First-principles data

Within PET-OMat-S (machine-learned potential), TiFeNiAl (F-43m, #216) (+3% biaxial strain parallel to (001)) (remark: without LO-TO splitting) is found to have a highest optical phonon frequency at Γ of 351 cm-1.